Simulation summary

SrCu2Se2 (space group P-3m1), (11-20) surface plane, 10.3 Å film by HISS -> electron affinity (EA) 2.39 eV
MgZn5Ge3O12 (space group P1) by rigid-ion Morse (force field) -> bulk elastic modulus 122 GPa
ScZrSi (space group P-62m), neutral Zr_Si center (next to 6 Sc and 3 Zr), 27-atom cell by DFT-LDA -> D(E) averaged from about 0.4 eV below to about 0.4 eV above E_F 0.976 states/eV per atom
CuZnP2O7 (space group C2), As_O center (site 1 of 4), 1 in 28 by HSE06 hybrid DFT -> computed max. energy gap near E_F 1.940 eV, computed E_LUMO − E_HOMO 1.893 eV, net spin magnetic moment per cell 3 μ_B, maximum site-projected spin moment 0.806 μ_B
Pt4Zn3Ga (space group C2/m) by DFT (PBEsol) -> D(E) averaged from about 0.4 eV below to about 0.4 eV above E_F 0.217 states/eV per atom
ordered Ta1.5Nb0.5WRu (space group Pmm2), neutral Ta_Ru center, 32-atom cell by HSE06 hybrid DFT -> D(E) averaged from about 0.4 eV below to about 0.4 eV above E_F 0.380 states/eV per atom
RbPS3 (space group Immm), (110) surface plane, 5.4 Å film by HSE06 hybrid DFT -> electron affinity (EA) 2.73 eV
Hf3Pd5 (space group P4/mmm), (110) surface plane, 7.2 Å film by r2SCAN meta-GGA -> γ_surf 1.64 J m⁻²
ScRhIn5 (space group P4/mmm), Nb_Sc center, 1 in 4 by PET-OMAD-S (machine-learned potential) -> ΔE_sub 1.89 eV
Bi5SbS2Te7 (space group Cm), 2D slab, 1 layer by rVV10 -> hole effective mass (harmonic mean over directions) 0.519 mₑ
MgHfN2 (space group R-3m) by PET-OMat-S (machine-learned potential) -> Hill shear modulus 127.9 GPa, polycrystalline Young's modulus (Hill) 310.0 GPa, isotropic Poisson ratio (VRH) 0.211, polycrystalline longitudinal sound velocity 6.435 km/s, S-wave velocity of the polycrystalline material 3.893 km/s, θ_D from elastic constants 570.0 K
δ′-Ti2N (space group I41/amd), Al substituting for Ti, 12.5% Al by HSE06 hybrid DFT -> D(E) averaged from about 0.4 eV below to about 0.4 eV above E_F 0.309 states/eV per atom